crystal	symmetry	case	theory	result
hafnium germanide (Hf3Ge)	#223	-	PET-OMAD-S (machine-learned potential)	polycrystalline shear modulus in the Voigt-Reuss-Hill approximation 50.50 GPa; VRH Young's modulus 131.6 GPa; elastic constant C11 218.8 GPa; elastic constant C12 57.64 GPa; elastic constant C44 36.58 GPa; Poisson's ratio (Voigt–Reuss–Hill average) 0.303
ordered W0.75Mo0.25	#123	-	PBEsol	elastic constant C33 535.5 GPa; elastic constant C44 138.2 GPa; polarization-averaged intraband plasma energy 7.700 eV; unscreened plasma energy in the basal plane 7.695 eV; Drude plasma frequency for light polarized along c 7.711 eV; (ρλ)_avg over directions 7.689 10⁻¹⁶ Ω m²
Janus SnSSe	-	+2% biaxial strain in the (0001) plane	PBE+D3(BJ)	polycrystalline shear modulus in the Voigt-Reuss-Hill approximation 20.25 GPa; VRH Young's modulus 50.40 GPa; elastic constant C11 99.95 GPa; elastic constant C12 26.78 GPa; elastic constant C13 17.29 GPa
tantalum niobium carbide (TaNbC)	#156	1 + 1 superlattice	LDA	average DOS within approximately ±0.4 eV of the Fermi level 0.400 states/eV per atom